Simulation summary

Formula  Case  Method  Remark  O 1s binding energy (referenced to the vacuum level of the adsorbate-free surface, calibrated to one measured line) [eV]  E_B(O 1s) − E_B(substrate O 1s) [eV]
fluorinated bixbyite In2O3(111) slab with 3.4 bridge-site F atoms per nm² of surface  O atom (in C5H7O2; bonded to C, and to In of the surface; one of 2 alike) of reacted acetylacetone (enol) (split into C5H7O2 (on In) and H (on O)), adsorbed at a surface density of 0.56 × 10¹⁴ per cm²  HSE06 ΔSCF on r²SCAN+rVV10 geometries  its lab check passed, but had no case like this; other products may be lower  536.80  1.43